{"formula": "YRu2Li3", "sg": "P6/mmm", "xc": "HSE06 hybrid DFT", "net spin moment [μB per atom]": 0.22}
{"formula": "Cr2WCo5", "sg": "Cmmm", "xc": "SOGGA", "net spin moment [μB per atom]": 0.04}
{"formula": "ordered NiCoSi0.75Ge0.25", "sg": "Pm", "case": "on the lattice of Pt4Co4Si3Ge", "xc": "HSE06 hybrid DFT", "net spin moment [μB per atom]": 0.55}
{"formula": "IrAl2BiO8", "sg": "Cmmm", "xc": "rSCAN", "net spin moment [μB per atom]": 0.16}
{"formula": "MnCo2Pt8", "sg": "C2/m", "case": "-3% biaxial strain in the (100) plane, other dimensions held", "xc": "GGA-PBEsol", "net spin moment [μB per atom]": 0.79}
{"formula": "CuGeF4", "sg": "C2/c", "xc": "AM05", "net spin moment [μB per atom]": 0.17}
{"formula": "UCo2Ge2", "sg": "I4/mmm", "case": "+0.8% biaxial strain in the (001) plane", "xc": "HSE06 hybrid DFT", "net spin moment [μB per atom]": 1.12}
{"formula": "Cr3Au5", "sg": "Cmmm", "case": "at 2 GPa", "xc": "HISS", "remark": "not the ground state", "net spin moment [μB per atom]": 1.71}
{"formula": "VPt4S3Se7", "sg": "P3m1", "xc": "r2SCAN meta-GGA", "net spin moment [μB per atom]": 0.08}
{"formula": "FeNiF6", "sg": "R-3", "case": "at 4 GPa", "xc": "GGA-PBEsol", "net spin moment [μB per atom]": 0.75}
{"formula": "YCrFeCoC", "sg": "Pmmm", "case": "-1.5% biaxial strain in the (001) plane", "xc": "optPBE-vdW", "net spin moment [μB per atom]": 0.30}
{"formula": "orthorhombic yttrium chromite", "case": "+1.6% uniaxial strain along [100], other dimensions held", "xc": "r²SCAN+rVV10", "remark": "not the ground state", "net spin moment [μB per atom]": 0.60}
{"formula": "RhCoNi2Cu2", "sg": "Cm", "xc": "r2SCAN meta-GGA", "net spin moment [μB per atom]": 0.68}
{"formula": "Ni (nickel)", "sg": "Pm-3n", "observed": "Ni (Fm-3m): saturation moment per atom = 0.604 μB (extrapolated to 0 K)", "xc": "r2SCAN meta-GGA", "net spin moment [μB per atom]": 0.69}
{"formula": "KLiVF6", "sg": "P312", "xc": "OFR2", "net spin moment [μB per atom]": 0.11}
{"formula": "Cu2Co3", "sg": "Fmmm", "case": "at 5 GPa", "xc": "WC", "net spin moment [μB per atom]": 0.98}
{"formula": "InFeGaF6", "sg": "C2", "case": "spins 90° spiral", "xc": "WC", "net spin moment [μB per atom]": 0.00}
{"formula": "Ru4IrCoSi2", "sg": "P-4m2", "xc": "BLYP", "net spin moment [μB per atom]": 0.16}
{"formula": "Li4NiN2", "sg": "Immm", "xc": "GGA-PBEsol", "remark": "not the ground state", "net spin moment [μB per atom]": 0.26}
{"formula": "Co5Cu", "sg": "P-6m2", "xc": "HSE06 hybrid DFT", "net spin moment [μB per atom]": 1.60}
{"formula": "CaCu2VS4", "sg": "I-42m", "case": "at 3 GPa", "xc": "r2SCAN meta-GGA", "net spin moment [μB per atom]": 0.12}
{"formula": "Ti2Co", "sg": "I4/mmm", "case": "-1.2% uniaxial strain along [110]", "xc": "r2SCAN meta-GGA", "net spin moment [μB per atom]": 0.19}
{"formula": "TbPtP", "sg": "F-43m", "xc": "PBEsol+U+SOC", "net spin moment [μB per atom]": 1.98}
{"formula": "PbSb2O6-type nickel antimonate", "case": "at 6 GPa", "xc": "GGA-PBEsol", "net spin moment [μB per atom]": 0.22}
{"formula": "Mn2Ir5Rh5", "sg": "Pmmm", "case": "+1.5% shear strain between [010] and [100]", "xc": "GGA-PBEsol", "net spin moment [μB per atom]": 0.31}
{"formula": "Co3Ge", "sg": "Fm-3m", "xc": "GGA-PBEsol", "net spin moment [μB per atom]": 0.94}
{"formula": "BaFeTeO6", "sg": "P312", "xc": "GGA-PBEsol", "net spin moment [μB per atom]": 0.22}
{"formula": "MgCo4Zn3", "sg": "P4/mmm", "xc": "r2SCAN meta-GGA", "net spin moment [μB per atom]": 0.80}
{"formula": "SrCoPdO6", "sg": "P-31m", "case": "+1% uniaxial strain along [0001]", "xc": "optPBE-vdW", "remark": "doubtful: a missing or small moment may come from starting with too little spin, or none", "net spin moment [μB per atom]": 0.22}
{"formula": "Mn2AlB2 MAB phase", "sg": "Cmmm", "xc": "HISS", "net spin moment [μB per atom]": 0.35}
{"formula": "Rb2RuF6", "sg": "P-3m1", "xc": "r2SCAN meta-GGA", "net spin moment [μB per atom]": 0.22}
{"formula": "MgCr5S8", "sg": "F-43m", "xc": "r²SCAN-L", "net spin moment [μB per atom]": 1.14}